Simulation summary

In_Al at the ISF on the (111) plane in AlSb [#216] (q = 0) was studied in r²SCAN (VASP) (remark: not checked against measurements; no larger than its uncertainty), where its change in the fault energy per 1% of sites (of the Al sites, estimated for a dilute random solution) equals 0.0 mJ/m².
Within PBEsol ΔSCF on r²SCAN+rVV10 geometries, a C atom (in a molecule with no bond to the surface; bonded to 3 H and C) of intact adsorbed BuNH2 on α-cristobalite SiO2(101) with 4.9 single silanols per nm² (coverage 0.61 per nm²) (remark: not checked against measurements) is found to have a core-level C 1s binding-energy shift (relative to C bonded to 3 H and C in gaseous BuNH2) of -0.34 eV.
Within DFT-r2SCAN, a substitutional fluorine impurity (F_O) in amorphous In-Ga-Zn-O of composition In:Ga:Zn = 1:3:2 (site mean, E_F set to the CBM, μ values = ½E(F2) and ½E(O2)) (remark: a learned potential made the glass; not checked against measurements; some of its traps are shallow in r2SCAN, and may ionise in a larger cell) is found to have a formation energy in charge state -1 of 0.62 eV.
Within DD-PBE0 on HSE06 geometries, P incorporated on the Si sublattice (PSi) in beta-Si3N4 (charge 0, spin 1/2, about C1 symmetry, nucleus: Si with 4 N at 1.72 to 1.74 Å, 3.13 Å from the atom with the most spin) (remark: this charge is never the stable one; the isotropic part lacks core polarization) is found to have a ²⁹Si isotropic hyperfine coupling constant of -94.8 MHz and a ²⁹Si anisotropic HFCC A_aniso (A∥ = A_iso + 2A_aniso) of -5.32 MHz.
Within harmonic transition-state theory on rev-vdW-DF2, the surface reaction CHCHCHCCHCO* + O* ⟶ CCHCHCCHCO* + OH* on the Ir(111) slab (remark: this method missed its lab check on barriers) is found to have a base-10 logarithm of the per-site forward rate constant in s⁻¹ at 200 °C and unit coverages of -2.7, a base-10 logarithm of the per-site forward rate constant in s⁻¹ at 300 °C and unit coverages of 0.2, a base-10 logarithm of the per-site forward rate constant in s⁻¹ at 400 °C and unit coverages of 2.3 and a log10 of the reverse reaction rate per site in s⁻¹ at unit coverages and 300 °C of 1.8.
Within DFT-r2SCAN, an O atom (bonded to 1 In, 1 Ga and 2 Zn; 2.76 Å from the defect) at interstitial H (charge +1; as a hydroxyl; nearest metals Ga at 2.3 Å, Zn at 2.4 Å, Zn at 2.5 Å, Zn at 2.6 Å and In at 3.1 Å) in amorphous In-Ga-Zn-O (In:Ga:Zn = 1:1:2) (remark: not checked against measurements; a learned potential made the glass; without the cell's charged background, about 0.2 eV higher per unit of positive charge; with the core hole its sign may differ) is found to have an initial-state O 1s core-level binding energy shift relative to the O average in the defect-free film of -0.25 eV and an initial-state chemical shift of the O 1s XPS binding energy from the same atom's defect-free value of 0.14 eV.
The reaction O-H* + HfI4 → O-HfI3* + HI at a full inhibitor layer of butanethiol (bound by BuSH + OH* → C4H9S* + H2O; 3.3 per nm²) on amorphous HfO2 with 6.7 OH/nm² (lateral cell area: 1.19 nm²) was studied in optB88-vdW//r²SCAN+rVV10 (remark: not checked against measurements; one patch of a glass that a learned potential made), where its transition-state energy relative to the separated reactants equals 0.13 eV, its activation barrier from the adsorbed state equals 1.38 eV, its ΔE‡ shift of the TS level by the inhibitor (inhibited − uninhibited, best site on each) equals 2.10 eV, its ΔE_r for forming the adsorbed products from the non-interacting reactants equals -0.09 eV and its reaction energy from the separated reactants to the separated products equals 0.13 eV.
An O atom (neighbours Ga at 1.81 Å (which has 4 O), Ga at 1.82 Å (4 O), Zn at 1.96 Å (4 O)) in InGaZnO4 in the amorphous state (quenched sample no. 3, free of defects) was studied in LAK ΔSCF on r²SCAN geometries (remark: not checked against measurements; a learned potential made the glass), where its O 1s BE shift vs. mean O BE of the defect-free film equals 0.28 eV.
Within HSE06 on r²SCAN+rVV10 geometries, Mg_Ti at the 180° domain wall parallel to (100) in the tetragonal phase of PbTiO3 (epitaxially strained to SrTiO3 (a and b fixed), charge state q = -2, defect at fractional coordinates (0.5, 0.5, 0.5) of the non-polar parent cell, one defect per 65 Å² of wall) (remark: not checked against measurements; uncorrected for its images' field, which can attract the wall) is found to have a trapping energy of the defect at the domain wall, positive if attractive of 0.209 eV and an absolute difference in defect energy between the two domains of 0.001 eV.
Mn incorporated on the Ga sublattice (MnGa) in GaN (isotropic average, defect density 1e20 cm-3, -1 charge state, 5 unpaired spins, electron-phonon scattering not included) was studied in HSE06 (partly with r²SCAN force constants) + T-matrix and Boltzmann transport (remark: the same calculation in r2SCAN missed its lab check on dopants that give free carriers; the defect's scattering is probably a little low; leaves out scattering by the defect's spin or reorientation), where its phonon thermal conductivity at 300 K with mean free paths limited to 20 nm by boundary scattering equals 19.1 W/m-K, its phonon thermal conductivity at 300 K with mean free paths limited to 100 nm by boundary scattering equals 48.3 W/m-K and its phonon thermal conductivity at 300 K with mean free paths limited to 1000 nm by boundary scattering equals 103 W/m-K.
Within r²SCAN+rVV10 on r²SCAN geometries, an extra K atom in porous organosilicate glass (SiCOH) with two methyl groups to three Si (Fermi level at mid-gap) (remark: not checked against measurements; the glass is a bond-switching model) is found to have a most stable charge state of 1 e.
Within transition-state theory on rev-vdW-DF2//r²SCAN+rVV10, the reaction GeH2(g) + Cl* → GeH2Cl* (insertion in a surface bond) at a surface Ge atom next to Si on Si(001)-(2×1):Cl (2.36 nm² slab cell) (remark: not checked against measurements; a barrierless path may exist) is found to have a log10 of the reaction rate per free site in s⁻¹ from the gas at 1 Torr and 400 °C of 4.2, a log10 of the reaction rate per free site in s⁻¹ from the gas at 1 Torr and 600 °C of 3.6, a log10 of the reaction rate per free site in s⁻¹ from the gas at 1 Torr and 800 °C of 3.3, a log10 of the reaction rate per free site in s⁻¹ from the gas at 1 Torr and 1000 °C of 3.2, a base-10 logarithm of the rate constant (s⁻¹) at 400 °C, with the adsorbed state as the initial state of 11.9 and a base-10 logarithm of the rate constant (s⁻¹) at 600 °C, with the adsorbed state as the initial state of 12.0.